DFT results

[r²SCAN] LaPd2 (Cmcm): calculated E_g = 0.00 eV
[r²SCAN] Bi2O5Ti (Cmc21, orthorhombic): calculated E_g = 3.14 eV
[HSE] α-magnesium pyrovanadate: calculated E_g = 4.78 eV
[r²SCAN] Na2O6TeTi (R3, rhombohedral): calculated E_g = 3.23 eV